When monoclinic SrGeS<sub>2</sub> (space group Pm) is calculated with r2SCAN, the quadrupole coupling size (Ge) is 75.3 MHz and the highest NQR line (Ge) is 12.5 MHz.
We ran r2SCAN on trigonal BiMgIO<sub>6</sub> (space group P312) and found that its quadrupole coupling size (Mg) is 4.26 MHz, its highest NQR line (Mg) is 1.28 MHz, its field gradient Vzz (I) is 1.25 ×10²¹ V/m², its field gradient's asymmetry (I) is 0.00, its quadrupole coupling size (I) is 20.7 MHz and its highest NQR line (I) is 6.22 MHz.
We ran r2SCAN on ZrPdGa2 (space group Cmcm) and found that its quadrupole coupling size (Pd) is 77.1 MHz, its highest NQR line (Pd) is 22.9 MHz, its field gradient Vzz (Ga) is 3.47 ×10²¹ V/m², its field gradient's asymmetry (Ga) is 0.44, its quadrupole coupling size (Ga) is 14.4 MHz and its highest NQR line (Ga) is 7.41 MHz.
We ran r²SCAN+rVV10 on BaGa2Bi2 (space group I4/mmm) and found that its quadrupole coupling size (Ga) is 30.2 MHz, its highest NQR line (Ga) is 15.1 MHz, its field gradient Vzz (Bi) is -56.0 ×10²¹ V/m², its field gradient's asymmetry (Bi) is 0.00, its quadrupole coupling size (Bi) is 572 MHz and its highest NQR line (Bi) is 95.3 MHz.
When Ta2InB (space group P63/mmc) is calculated with r2SCAN, the quadrupole coupling size (In) is 386 MHz, the highest NQR line (In) is 64.3 MHz, the field gradient Vzz (B) is 0.12 ×10²¹ V/m², the field gradient's asymmetry (B) is 0.00, the quadrupole coupling size (B) is 0.120 MHz and the highest NQR line (B) is 0.060 MHz.
We ran r2SCAN on hexagonal ThGa<sub>2</sub> (space group P6/mmm) and found that its quadrupole coupling size (Ga) is 9.36 MHz and its highest NQR line (Ga) is 4.68 MHz.
When monoclinic KSeH (space group P2<sub>1</sub>/m) is calculated with r²SCAN+rVV10, the quadrupole coupling size (H) is 0.122 MHz, the highest NQR line (H) is 0.091 MHz, the field gradient Vzz (Se) is 44.9 ×10²¹ V/m² and the field gradient's asymmetry (Se) is 0.00.
When cubic La<sub>12</sub>Co<sub>6</sub>Si (space group Im-3) is calculated with r2SCAN, the quadrupole coupling size (Co) is 36.5 MHz, the highest NQR line (Co) is 7.82 MHz, the field gradient Vzz (Si) is -0.17 ×10²¹ V/m² and the field gradient's asymmetry (Si) is 0.28.